Simulation summary

Bi2SSe2(010) [Pnma], 8.1 Å thick layer | DFT (PBEsol) | valence band maximum below the vacuum level 5.6 eV
Nb2CN [P3m1] | HISS | calculated band gap 0.0 eV
MgZrPdZn [F-43m], neutral Zr-on-Mg antisite, 32-atom cell | DFT (r2SCAN) | average nearest-neighbor outward relaxation at the defect site -0.031 Å | maximum host-atom displacement 0.111 Å
AgCu9 [P4/mmm] | MEAM (force field) | elastic constant C44 90.53 GPa | ν_VRH 0.332 | polycrystalline longitudinal sound velocity 4.816 km s⁻¹ | polycrystalline transverse sound velocity 2.414 km s⁻¹ | elastic Debye temperature θ_D 349.0 K
Mg2Cd3S3Se2(11-20) [R3m], 8.3 Å thick layer | DFT (r2SCAN) | surface formation energy 0.5 J/m^2
hexagonal cadmium selenide, Mo on the Cd site (Mo_Cd), 1-in-18 replacement | DFT (r2SCAN) | a-axis lattice constant 4.331 Å | unit-cell edge length c 7.070 Å | average bond length at the dopant site (4 nearest neighbors) 2.490 Å | relative change in volume per atom -0.513 %
Cu2Te [Cmcm], neutral Cu vacancy (11-fold site), 36-atom cell, Te-rich | rVV10 | defect formation enthalpy ΔH_f 0.4 eV
W3CrB4 [P1], Ga on the B site (Ga_B) (site 4 of 4), 1-in-16 replacement | rev-vdW-DF2 | N(E) within ~0.4 eV of E_F 0.435 states/eV per atom
RuRh2Pt [I-4m2], neutral Pt-on-Rh antisite defect (Pt_Rh) (site 1 of 2), 32-site supercell, all Δμ = 0 relative to the elemental phases | r²SCAN+SOC (remark: doubtful: it includes the strain energy of another functional's geometry) | defect formation enthalpy ΔH_f -0.1 eV
Zr4TiZn [Cmmm], (100) surface, 10.8 Å film | r²SCAN+SOC | N(E) within ~0.2 eV of E_F 1.410 states/eV per atom
HfZr5N3 [Cmmm], neutral Zr vacancy (V_Zr) (site 3 of 4), supercell size: 36 atoms | DFT (PBEsol) | N(E) within ~0.4 eV of E_F 0.574 states/eV per atom
Pt3Al [I4/mcm], Mg on the Al site (Mg_Al), 12.5% Mg doping | DFT (r2SCAN) | N(E) within ~0.4 eV of E_F 0.530 states/eV per atom